Simulation summary

r²SCAN with HSE06 band edges predicts that Pr on Y's site in KBaYSi2O7 (P21/c) (remark: 4f levels left out) has a transition level ε(0/+) measured from the VBM of 0.90 eV and a donor ionization energy (0/+) of 5.59 eV.